According to SevenNet-0 (machine-learned potential), TiMo5NiPt (space group Pmm2) has a volume of 15.4 Å³/atom.